| crystal | symmetry | case | theory | remark | a_iso(⁷³Ge) [MHz] | ⁷³Ge axial hyperfine parameter b (defined by A∥ = a + 2b) [MHz] |
|---|---|---|---|---|---|---|
| diamond-cubic germanium | Fd-3m, no. 227 | vanadium in an interstitial position, at the measured lattice, charge +2, spin 3/2, about Td symmetry, nucleus: Ge with 4 Ge at 2.44 Å, 5.02 Å from the atom with the most spin, mean of 4 alike | r2SCAN on HSE06 geometries | the isotropic part lacks core polarization | -4.40 | -0.26 |
| α-quartz germania | - | N–N defect pair (N_O–N_O), charge -1, spin 1/2, about C1 symmetry, nucleus: Ge with 3 O at 1.74 to 1.76 Å and 1 N at 1.81 Å, 1.81 Å from the atom with the most spin | DD-PBE0 on HSE06 geometries | this charge is never the stable one; the isotropic part lacks core polarization | 23.0 | -0.59 |